DFT results

With r2SCAN+rVV10, we obtain for a C atom (in C2H6In; bonded to 3 H and In; one of 2 alike) of the adsorbed product of the step InMe3 → InMe2* + Me* on pristine ruthenium (0001) substrate (coverage 0.99 per nm²) (remark: the product may have lower forms) a d_C-H of 1.09 Å, a d_C-In of 2.19 Å and a height above the topmost non-hydrogen atom of the adsorbate-free surface of 3.6 Å.